{"compound": "conversion of adsorbed Sc(C2H5)Br2 and adsorbed hydrogen into adsorbed ScBr2 and adsorbed C2H6 on Al/Sc-terminated Al3Sc(111)", "method": "optB88-vdW//rev-vdW-DF2", "remark": "this method puts whole depositions too far uphill", "surface reaction energy ΔE, each adsorbate in its own cell [eV]": 0.05}
{"compound": "4H-polytype SiC, (000-1) surface with bilayer steps, remaining dangling bonds terminated by H", "system": "reaction CH3* + H* → CH4(g) (recombinative desorption) at two neighbouring atoms of a step's edge (Si-CH3 and Si-H), 2.62 nm² simulation cell", "method": "RPBE//r2SCAN+rVV10", "remark": "not checked against measurements; a state with two lone dangling bonds may have a lower, spin-polarized form; a structure isn't fully relaxed; its electronic state is in doubt", "net reaction energy to the desorbed, separated products [eV]": 2.10, "energy of reaction to the adsorbed products (desorption not included) [eV]": 2.16, "product desorption energy [eV]": -0.06}
{"compound": "CH3CHCH* → CH2CHCH* + H* on the Si-terminated NiSi2(111) surface", "method": "rev-vdW-DF2", "remark": "not checked against measurements", "surface reaction energy ΔE, each adsorbate in its own cell [eV]": 0.10}
{"compound": "elementary step SiHCl3* → SiCl3* + H* on CoSi(100) (Co/Si termination, O precoverage 7.7 nm⁻²)", "system": "periodic surface cell of 1.17 square nanometres", "method": "RPBE//rev-vdW-DF2", "remark": "not checked against measurements; the surface itself rearranges; the layer rearranges into a lower form than its reference; an adsorbed state may be short-lived; it may split as it lands; the layer has a lower arrangement that the search missed", "surface reaction energy ΔE, each adsorbate in its own cell [eV]": -1.08}
{"compound": "a-SiO2 with a surface OH coverage of 4.1 per nm²", "system": "reaction [C2H5O]* + MoO2Cl2 → Cl* + [C2H5O]MoO2Cl at a full inhibitor layer of ethanol (bound by EtOH + OH* → C2H5O* + H2O; 3.4 per nm²), 1.45 nm² periodic slab model", "method": "r2SCAN+rVV10", "remark": "not checked against measurements; one patch of a glass that a learned potential made; the slab has a lower form", "reaction energy before product desorption, relative to the separated reactants [eV]": 0.14, "reaction energy from the separated reactants to the separated products [eV]": 0.45}
{"compound": "Mo(CH2CHCH2)4(a) → Mo(CH2CHCH2)3(a) + CH2CHCH2(a) on the molybdenum (110) surface", "method": "RPBE//rev-vdW-DF2", "remark": "this method puts whole depositions too far uphill", "surface reaction energy ΔE, each adsorbate in its own cell [eV]": -3.48}
{"compound": "CH2CH* dissociation to C2H2* + H* at the (111) surface of nickel", "method": "r2SCAN+rVV10//rev-vdW-DF2", "remark": "not checked against measurements", "surface reaction energy ΔE, each adsorbate in its own cell [eV]": -0.66}
{"compound": "elementary step cyclo[CH(SiCl3)CHCHCHCH]* → c-C5H5* + SiCl3* on the nickel-terminated δ-Ni2Si(100) surface (cell with b < a < c)", "method": "r2SCAN+rVV10//rev-vdW-DF2", "remark": "not checked against measurements", "surface reaction energy ΔE, each adsorbate in its own cell [eV]": -0.73}
{"compound": "a-HfO2 with a surface OH coverage of 6.7 per nm²", "system": "reaction O-H* + HfCp(NMe2)3 → O-Hf(C5H5)(NMe2)2* + HNMe2 (HfCp(NMe2)3 = (cyclopentadienyl)tris(dimethylamido)hafnium) at a full inhibitor layer of bis(dimethylamino)dimethylsilane (bound by SiMe2(NMe2)2 + H* → SiC4H12N* + C2H7N; 1.7 per nm²), 1.19 nm² periodic slab model", "method": "ωB97M-V//r2SCAN+rVV10", "remark": "not checked against measurements; a product has no bond to the surface, and might desorb; a surface atom is drawn up, over an unknown barrier; one patch of a glass that a learned potential made", "reaction energy before product desorption, relative to the separated reactants [eV]": -0.28, "reaction energy from the separated reactants to the separated products [eV]": 0.15}
{"compound": "surface reaction Al(C2H5)3* + TiBr4* → Al(C2H5)3Br* + TiBr3* on the Al-terminated γ-TiAl(110) surface", "method": "RPBE//rev-vdW-DF2", "remark": "this method puts whole depositions too far uphill; may include the slab's own magnetism", "surface reaction energy ΔE, each adsorbate in its own cell [eV]": -0.14}
{"compound": "a-InGaZnO4 with a surface OH coverage of 6.9 per nm²", "system": "reaction O-H* + SiMe3(NMe2) → O-SiMe3* + HNMe2 (SiMe3(NMe2) = (dimethylamino)trimethylsilane), 1.16 nm² periodic slab model", "method": "optB88-vdW//r2SCAN+rVV10", "remark": "not checked against measurements; one patch of a glass that a learned potential made; the slab has a lower form", "reaction energy before product desorption, relative to the separated reactants [eV]": -1.59, "reaction energy from the separated reactants to the separated products [eV]": -0.96, "by-product desorption energy [eV]": 0.63}
{"compound": "bond cleavage in SiBrN(CH3)2* to yield N(CH3)2* and SiBr* on the Si-terminated TiSi(210) slab (bulk cell with b < c < a)", "method": "rev-vdW-DF2", "remark": "not checked against measurements", "surface reaction energy ΔE, each adsorbate in its own cell [eV]": 0.54}
{"compound": "transformation of surface-bound Mo(NH2)Br into surface-bound Mo(HBr)(NH) on the Mo/N-terminated (001) facet of β-phase Mo2N", "method": "r2SCAN+rVV10//rev-vdW-DF2", "remark": "this method puts whole depositions too far uphill; the program warned about an electronic state", "surface reaction energy ΔE, each adsorbate in its own cell [eV]": 2.76}
{"compound": "phosphosilicate glass (P/Si molar ratio 0.125, simulated as Si32P4O74)", "system": "reaction Si-O + HF → Si-F + H-O of one molecule with one Si-O bond, breaking one 1.63 Å bond, chosen for its low saddle-point energy, between an attacked Si with 4 O ligands and a leaving O linking 2 Si at an angle of 127°", "method": "r2SCAN on r2SCAN+rVV10 geometries", "remark": "the same calculation in r2SCAN+rVV10 missed its lab check on reaction energies; the glass is a bond-switching model", "overall reaction energy from the free gas molecule and guest-free glass to the product (negative if downhill) [eV]": -0.38}
{"compound": "the reaction Al(CH3CH(CH2)CH3)Cl* → AlCl* + CH3CH(CH2)CH3* on Al-terminated θ-CuAl2(001)", "method": "RPBE//rev-vdW-DF2", "remark": "this method puts whole depositions too far uphill", "surface reaction energy ΔE, each adsorbate in its own cell [eV]": 0.34}
{"compound": "elementary step TaI5(ads) + Si(ads) → TaI4(ads) + SiI(ads) on the Si-terminated (10-12) surface of TaSi2", "method": "RPBE//rev-vdW-DF2", "remark": "this method puts whole depositions too far uphill", "surface reaction energy ΔE, each adsorbate in its own cell [eV]": -1.12}